mBEEF predicts that Hf substituting for Fe in L12 Fe3Pt (Pm-3m) (1 in 24) (remark: doubtful: the cells may differ in a second way, such as a distortion that only some of them made, so their differences needn't come from the stated change) has a density of states within about 0.4 eV of the Fermi level of 0.737 states/eV per atom, a spin polarisation near the Fermi level of -69.46 %, a net spin moment of the cell of 69.89 μB and a largest spin moment on one atom of 3.238 μB. EAM (force field) predicts that Ta2W5 (R-3m) has a volume of 16.4 Å³ per atom. r2SCAN+rVV10 predicts that the (0001) face of hexagonal CrBa$_{3}$N$_{3}$ (P6$_{3}$/m, no. 176) (10.8 Å thick) has a calculated band gap of 0.26 eV. r²SCAN predicts that MnCo2Ni (P4/mmm) (remark: doubtful: it relaxed to a cell whose proportions differ from the given one's by over 8%) has a volume of 11.5 Å³ per atom. GGA-PBEsol predicts that tetragonal NiFe$_{2}$As (I$\bar{4}$, no. 82) has an elastic constant C13 of 133.7 GPa, an elastic constant C33 of 273.6 GPa, an elastic constant C44 of 65.42 GPa, a largest spin moment on one atom of 2.317 μB, a Poisson's ratio (Hill average) of 0.343 and a longitudinal speed of sound in a polycrystal of 5.507 km/s. GGA-PBEsol predicts that a neutral Cd vacancy (site 6 of 6) in Cd6SSeTe4 (P3m1) (36-atom cell, from the pure elements) has a defect formation energy of 3.06 eV. WC predicts that a hafnium-for-zirconium substitution in orthorhombic AlCuZr (Imma, no. 74) (x_Hf = 25%) has a density of states within about 0.4 eV of the Fermi level of 0.936 states/eV per atom. TASK gives the (100) face of tetragonal SnRuCa (P4/nmm, no. 129) (13.5 Å thick) a density of states within about 0.2 eV of the Fermi level of 0.423 states/eV per atom. PET-OMAD-S (machine-learned potential) predicts that a neutral yttrium antisite on the calcium site in rhombohedral Al$_{9}$Y$_{2}$Ca (R$\bar{3}$m, no. 166) (48-atom simulation cell, with respect to the elemental phases) has a defect formation energy of -0.50 eV. revTPSS gives a selenium-for-phosphorus substitution in tetragonal AlGa$_{3}$P$_{4}$ (I$\bar{4}$2m, no. 121) (1 out of 16) (remark: doubtful: it includes the strain energy of another functional's geometry) a substitution energy of 0.68 eV. r²SCAN gives Pa substituting for U in YUO4 (I41/amd) (1 in 4) a net spin moment of the cell of 3 μB and a largest spin moment on one atom of 0.893 μB. PET-MAD-S 1.6 (machine-learned potential) gives Ti2CPb (C2/m) a volume of 15.7 Å³ per atom.